DFT results

Sr5Si2As (space group I4/mcm, tetragonal) was studied in r2SCAN, where its Si 3p electron count per atom (filled states) equals 4.1, its occupied Si 3p band centre relative to the VBM equals -1.54 eV, its As 4s electron count per atom (filled states) equals 1.8, its occupied As 4s band centre relative to the VBM equals -10.20 eV, its As 4p electron count per atom (filled states) equals 4.9 and its occupied As 4p band centre relative to the VBM equals -2.19 eV. LiPuNS (space group R-3m, rhombohedral) was studied in r2SCAN, where its S 3p electron count per atom (filled states) equals 4.9 and its occupied S 3p band centre relative to the VBM equals -2.71 eV. Within r2SCAN, neptunium nitride (NpN) (space group Fm-3m, cubic) is found to have a Np 6d electron count per atom (filled states) of 1.7, a normalized first moment of the occupied Np 6d projected density of states about EF of -3.05 eV, a Np 5f electron count per atom (filled states) of 3.9, a normalized first moment of the occupied Np 5f projected density of states about EF of -0.90 eV, a N 2p electron count per atom (filled states) of 3.8 and a normalized first moment of the occupied N 2p projected density of states about EF of -3.49 eV. Within r2SCAN, K3CoO2 (space group Pnma, orthorhombic) is found to have a K 3p electron count per atom (filled states) of 5.9, an occupied K 3p band centre relative to the VBM of -14.71 eV, a Co 3d electron count per atom (filled states) of 7.5, an occupied Co 3d band centre relative to the VBM of -1.66 eV, an O 2p electron count per atom (filled states) of 5.2 and an occupied O 2p band centre relative to the VBM of -3.34 eV. Within r2SCAN, LaCu2PuO2S2 (space group P4mm, tetragonal) is found to have a Pu 6d electron count per atom (filled states) of 1.4, an occupied Pu 6d band centre relative to the VBM of -5.03 eV, a Pu 5f electron count per atom (filled states) of 5.2, an occupied Pu 5f band centre relative to the VBM of -1.04 eV, an O 2p electron count per atom (filled states) of 4.7 and an occupied O 2p band centre relative to the VBM of -4.67 eV. Within r2SCAN+U, MnRhSbO6 (space group C2/c) is found to have a Mn 3d electron count per atom (filled states) of 4.9, a normalized first moment of the occupied Mn 3d projected density of states about EF of -3.97 eV, a Rh 4d electron count per atom (filled states) of 7.0, a normalized first moment of the occupied Rh 4d projected density of states about EF of -3.32 eV, a Sb 5s electron count per atom (filled states) of 0.7 and a normalized first moment of the occupied Sb 5s projected density of states about EF of -8.70 eV. BaRuO4F (space group P-1, triclinic) was studied in r2SCAN, where its F 2p electron count per atom (filled states) equals 5.8 and its occupied F 2p band centre relative to the VBM equals -3.16 eV. Within r2SCAN+rVV10, Sr5BiAs2 (space group I4/mcm, tetragonal) is found to have an As 4p electron count per atom (filled states) of 5.0 and an occupied As 4p band centre relative to the VBM of -1.88 eV. Within r2SCAN, LaCeCu2O2Te2 (space group Pm, monoclinic) is found to have a La 5d electron count per atom (filled states) of 1.3, an occupied La 5d band centre relative to the VBM of -4.75 eV, a La 4f electron count per atom (filled states) of 0.2, an occupied La 4f band centre relative to the VBM of -3.79 eV, a Ce 5d electron count per atom (filled states) of 1.3 and an occupied Ce 5d band centre relative to the VBM of -4.76 eV. Fe2GaAl (space group P4/mmm, tetragonal) was studied in r2SCAN, where its Fe 3d electron count per atom (filled states) equals 6.8, its normalized first moment of the occupied Fe 3d projected density of states about EF equals -2.88 eV, its Ga 4s electron count per atom (filled states) equals 1.1, its normalized first moment of the occupied Ga 4s projected density of states about EF equals -7.84 eV, its Ga 4p electron count per atom (filled states) equals 2.6 and its normalized first moment of the occupied Ga 4p projected density of states about EF equals -4.44 eV. strontium chromite (SrCrO3) (space group I4/mcm, tetragonal) was studied in r2SCAN+U, where its Cr 3d electron count per atom (filled states) equals 4.0, its occupied Cr 3d band centre relative to the VBM equals -3.69 eV, its O 2p electron count per atom (filled states) equals 5.0 and its occupied O 2p band centre relative to the VBM equals -3.19 eV. Mn2ZnGa (space group Pmmn, orthorhombic) was studied in r2SCAN, where its Ga 4p electron count per atom (filled states) equals 3.1 and its normalized first moment of the occupied Ga 4p projected density of states about EF equals -3.53 eV. Within r2SCAN+rVV10, Cs6AlS4 (space group P63mc, hexagonal) is found to have a Cs 5p electron count per atom (filled states) of 5.9, an occupied Cs 5p band centre relative to the VBM of -10.70 eV, an Al 3p electron count per atom (filled states) of 1.7, a S 3p electron count per atom (filled states) of 5.2 and an occupied S 3p band centre relative to the VBM of -3.41 eV. Within r2SCAN, Na4TlCe3S8 (space group R-3m, rhombohedral) is found to have a Ce 4f electron count per atom (filled states) of 1.1 and a normalized first moment of the occupied Ce 4f projected density of states about EF of -0.58 eV. SrY3 (space group P-6m2, hexagonal) was studied in r2SCAN, where its Y 4d electron count per atom (filled states) equals 2.0 and its normalized first moment of the occupied Y 4d projected density of states about EF equals -0.86 eV. Within r2SCAN+U, Mn2FeO4 (space group C2/c, monoclinic) is found to have a Mn 3d electron count per atom (filled states) of 5.0, an occupied Mn 3d band centre relative to the VBM of -3.53 eV, a Fe 3d electron count per atom (filled states) of 5.7, an occupied Fe 3d band centre relative to the VBM of -6.59 eV, an O 2p electron count per atom (filled states) of 5.2 and an occupied O 2p band centre relative to the VBM of -4.16 eV. Within r2SCAN, FeCoPt6 (space group P4/mmm, tetragonal) is found to have a Fe 3d electron count per atom (filled states) of 6.4, a normalized first moment of the occupied Fe 3d projected density of states about EF of -4.06 eV, a Co 3d electron count per atom (filled states) of 7.5, a normalized first moment of the occupied Co 3d projected density of states about EF of -2.84 eV, a Pt 5d electron count per atom (filled states) of 9.0 and a normalized first moment of the occupied Pt 5d projected density of states about EF of -3.63 eV. Within r2SCAN, Sr5Sn2Sb (space group I4/mcm, tetragonal) is found to have a Sn 5s electron count per atom (filled states) of 1.7, an occupied Sn 5s band centre relative to the VBM of -6.88 eV, a Sn 5p electron count per atom (filled states) of 4.1, an occupied Sn 5p band centre relative to the VBM of -1.40 eV, a Sb 5s electron count per atom (filled states) of 1.8 and an occupied Sb 5s band centre relative to the VBM of -8.87 eV. Y2ScAl (space group P4mm, tetragonal) was studied in r2SCAN, where its Y 4d electron count per atom (filled states) equals 2.1, its normalized first moment of the occupied Y 4d projected density of states about EF equals -1.17 eV, its Sc 3d electron count per atom (filled states) equals 1.8, its normalized first moment of the occupied Sc 3d projected density of states about EF equals -1.24 eV, its Al 3p electron count per atom (filled states) equals 2.4 and its normalized first moment of the occupied Al 3p projected density of states about EF equals -2.10 eV. K3Sc2NpSe6 (space group C2/m) was studied in r2SCAN+rVV10, where its K 3p electron count per atom (filled states) equals 6.0, its occupied K 3p band centre relative to the VBM equals -14.48 eV, its Sc 3d electron count per atom (filled states) equals 1.6, its Np 6d electron count per atom (filled states) equals 2.0, its Np 5f electron count per atom (filled states) equals 4.2 and its occupied Np 5f band centre relative to the VBM equals -0.45 eV. Within r2SCAN+U+rVV10, K2NiBr2Cl2 (space group Fmmm, orthorhombic) is found to have a K 3p electron count per atom (filled states) of 6.0, an occupied K 3p band centre relative to the VBM of -12.02 eV, a Ni 3d electron count per atom (filled states) of 8.2, an occupied Ni 3d band centre relative to the VBM of -3.97 eV, a Br 4p electron count per atom (filled states) of 5.6 and an occupied Br 4p band centre relative to the VBM of -1.27 eV. Bi7O4(PO4)4 (space group P-1, triclinic) was studied in r2SCAN, where its O 2p electron count per atom (filled states) equals 4.9 and its occupied O 2p band centre relative to the VBM equals -5.39 eV. Ca5Sn2Bi (space group I4/mcm) was studied in r2SCAN, where its Sn 5s electron count per atom (filled states) equals 1.6, its occupied Sn 5s band centre relative to the VBM equals -7.22 eV, its Sn 5p electron count per atom (filled states) equals 4.1, its occupied Sn 5p band centre relative to the VBM equals -1.73 eV, its Bi 6s electron count per atom (filled states) equals 1.9 and its occupied Bi 6s band centre relative to the VBM equals -10.79 eV. full-Heusler Rh2NiSn was studied in r2SCAN, where its Rh 4d electron count per atom (filled states) equals 8.5, its normalized first moment of the occupied Rh 4d projected density of states about EF equals -2.78 eV, its Ni 3d electron count per atom (filled states) equals 8.7, its normalized first moment of the occupied Ni 3d projected density of states about EF equals -2.21 eV, its Sn 5s electron count per atom (filled states) equals 1.3 and its normalized first moment of the occupied Sn 5s projected density of states about EF equals -8.80 eV. Within r2SCAN+U, Ag2NiCoF7 (space group Imma, orthorhombic) is found to have an Ag 4d electron count per atom (filled states) of 9.9, an occupied Ag 4d band centre relative to the VBM of -1.04 eV, a Ni 3d electron count per atom (filled states) of 8.1, an occupied Ni 3d band centre relative to the VBM of -2.49 eV, a Co 3d electron count per atom (filled states) of 6.7 and an occupied Co 3d band centre relative to the VBM of -5.69 eV. Within r2SCAN+rVV10, Rb2MgPaS4 (space group P2/m, monoclinic) is found to have a Rb 4p electron count per atom (filled states) of 6.0, an occupied Rb 4p band centre relative to the VBM of -12.35 eV, a Pa 6d electron count per atom (filled states) of 2.4, a Pa 5f electron count per atom (filled states) of 1.8, an occupied Pa 5f band centre relative to the VBM of -1.36 eV and a S 3p electron count per atom (filled states) of 4.9. Within r2SCAN+rVV10, Cs6I5 (space group C2/m, monoclinic) is found to have a Cs 5p electron count per atom (filled states) of 6.0, an occupied Cs 5p band centre relative to the VBM of -10.67 eV, an I 5p electron count per atom (filled states) of 5.8 and an occupied I 5p band centre relative to the VBM of -4.13 eV. Ce3Ir2B2N3 (space group I4/mmm, tetragonal) was studied in r2SCAN, where its B 2p electron count per atom (filled states) equals 2.2, its normalized first moment of the occupied B 2p projected density of states about EF equals -4.91 eV, its N 2p electron count per atom (filled states) equals 3.9 and its normalized first moment of the occupied N 2p projected density of states about EF equals -3.48 eV. Li4Cu3AcF12 (space group Im-3) was studied in r2SCAN+U, where its Cu 3d electron count per atom (filled states) equals 9.4. Within r2SCAN+rVV10, Na3TlCe2Se6 (space group C2/m, monoclinic) is found to have a Ce 4f electron count per atom (filled states) of 1.1 and a normalized first moment of the occupied Ce 4f projected density of states about EF of -0.45 eV. Within r2SCAN+U+rVV10, ZnMn3O10 (space group P1) is found to have a Zn 3d electron count per atom (filled states) of 9.9, an occupied Zn 3d band centre relative to the VBM of -4.89 eV, a Mn 3d electron count per atom (filled states) of 4.8, an occupied Mn 3d band centre relative to the VBM of -3.73 eV, an O 2p electron count per atom (filled states) of 4.6 and an occupied O 2p band centre relative to the VBM of -3.21 eV. Within r2SCAN, Li2NbO3 (space group P-1, triclinic) is found to have a Nb 4d electron count per atom (filled states) of 2.9, a normalized first moment of the occupied Nb 4d projected density of states about EF of -5.04 eV, an O 2p electron count per atom (filled states) of 5.1 and a normalized first moment of the occupied O 2p projected density of states about EF of -5.20 eV.